When a lanthanum dopant on a barium site in BaMgAsF (space group #129) (under the most favorable growth conditions for the defect) is calculated with r²SCAN with HSE06 band edges (remark: further charges may be stable), the formation energy with Fermi level in mid gap is -0.12 eV.